Q: What does HSE06 hybrid DFT give for a (110)-cut slab of Pd2Au8Ag (about 8 Å thick (on the ordered crystal's own axes))?
A: The density of states within about 0.2 eV of the Fermi energy is 0.199 states/eV per atom.

Task: estimate the PBEsol+SOC result for MgEr2 [I4/mmm].
Answer: density of states within about 0.2 eV of the Fermi energy 4.833 states/eV per atom, largest local spin magnetic moment μ_spin 2.240 μ_B and largest absolute orbital contribution to an atom's magnetic moment 3.233 μ_B

Task: estimate the GGA-PBEsol result for RhPd5 (010) [Cmmm, No. 65] (17.4 Å film).
Answer: density of states within about 0.2 eV of the Fermi energy 2.044 states/eV per atom

Task: estimate the r2SCAN meta-GGA result for NbAu [P4/mmm, No. 123].
Answer: density of states within about 0.2 eV of the Fermi energy 0.750 states/eV per atom and Fermi velocity averaged over the Fermi surface 5.932 10⁵ m/s

Q: What does WC give for a (100)-cut slab of Rh2Ge (about 11 Å thick)?
A: The density of states within about 0.2 eV of the Fermi energy is 0.884 states/eV per atom.

Q: What does HSE06 hybrid DFT give for BaCu8P4 (100) [P-1, No. 2] (15.1 Å film)?
A: The density of states within about 0.2 eV of the Fermi energy is 0.228 states/eV per atom.

Q: What does GGA-PBEsol give for MnFe3 (100) [I4/mmm, No. 139] (3.4 Å film) (remark: doubtful)?
A: The density of states within about 0.2 eV of the Fermi energy is 1.087 states/eV per atom and the largest local spin magnetic moment μ_spin is 3.709 μ_B.

Task: estimate the GGA-PBEsol result for Sc3Cu3SiGe2 (10-10) [P-62m, No. 189] (11.1 Å film).
Answer: density of states within about 0.2 eV of the Fermi energy 0.343 states/eV per atom

Q: What does r2SCAN meta-GGA give for C14 Be2Re (10-10) (3.8 Å film)?
A: The density of states within about 0.2 eV of the Fermi energy is 0.486 states/eV per atom.

Q: What does HSE06 hybrid DFT give for Sc3Hf2ZrN6 (010) [C2/m, No. 12] (9.5 Å film)?
A: The density of states within about 0.2 eV of the Fermi energy is 0.375 states/eV per atom.

Task: estimate the HSE06 hybrid DFT result for Nb2Si (101) [I4/mcm, No. 140] (7.8 Å film).
Answer: density of states within about 0.2 eV of the Fermi energy 0.592 states/eV per atom

Task: estimate the r2SCAN meta-GGA result for the (10-10) surface of Mg2RhAl3 [P63/mmc] (9.1 Å film) (remark: doubtful).
Answer: density of states within about 0.2 eV of the Fermi energy 0.430 states/eV per atom

Q: What does BEEF-vdW give for YFeSi (100) [P4/nmm, No. 129] (6.0 Å film)?
A: The density of states within about 0.2 eV of the Fermi energy is 0.873 states/eV per atom, the spin polarisation in the vicinity of the Fermi level is -24.18 % and the largest local spin magnetic moment μ_spin is 1.456 μ_B.

Task: estimate the GGA-PBEsol result for a (010)-cut slab of YPt2In (about 9 Å thick (on the ordered crystal's own axes)).
Answer: density of states within about 0.2 eV of the Fermi energy 0.456 states/eV per atom

Task: estimate the HSE06 hybrid DFT result for the (010) surface of Sc5TiAs6 [C2/m] (5.7 Å film).
Answer: density of states within about 0.2 eV of the Fermi energy 0.390 states/eV per atom

Task: estimate the HSE06 hybrid DFT result for ZrTa2Nb3 [P4/mmm].
Answer: density of states within about 0.2 eV of the Fermi energy 1.246 states/eV per atom

Q: What does HSE06 hybrid DFT give for Sr2Ca2Mg [I4/mmm]?
A: The density of states within about 0.2 eV of the Fermi energy is 0.885 states/eV per atom.

Task: estimate the r2SCAN meta-GGA result for VGa3 (100) [I4/mmm, No. 139] (5.5 Å film) (remark: doubtful: the cell may not be fully relaxed).
Answer: density of states within about 0.2 eV of the Fermi energy 0.607 states/eV per atom, spin polarisation in the vicinity of the Fermi level -8.24 % and largest local spin magnetic moment μ_spin 1.932 μ_B

Q: What does r2SCAN meta-GGA give for Sc4ZrPd5 [P4/mmm, No. 123]?
A: The density of states within about 0.2 eV of the Fermi energy is 0.733 states/eV per atom.

Q: What does GGA-PBEsol give for a (010)-cut slab of Mn2Ir (about 7 Å thick, with Co for the outermost Ir) (remark: doubtful: the cells may be in different spin or electronic states, so their differences needn't come from the stated change)?
A: The density of states within about 0.2 eV of the Fermi energy is 1.232 states/eV per atom, the spin polarisation in the vicinity of the Fermi level is 9.93 % and the largest local spin magnetic moment μ_spin is 3.332 μ_B.

Q: What does HSE06 hybrid DFT give for Ta5Mo4Ni (101) [P4/mmm, No. 123] (9.4 Å film)?
A: The density of states within about 0.2 eV of the Fermi energy is 0.689 states/eV per atom.

Task: estimate the r2SCAN meta-GGA result for a (100) film of Lu2Ni2In (about 7 Å thick, with Sc for the outermost Lu).
Answer: density of states within about 0.2 eV of the Fermi energy 0.615 states/eV per atom

Q: What does r2SCAN meta-GGA give for the (10-10) surface of Nb4V2Mo3 [P-3m1] (7.8 Å film)?
A: The density of states within about 0.2 eV of the Fermi energy is 1.062 states/eV per atom.

Q: What does DFT-LDA give for Ti3VAl2N2 (11-20) [P3m1, No. 156] (5.9 Å film)?
A: The density of states within about 0.2 eV of the Fermi energy is 0.733 states/eV per atom.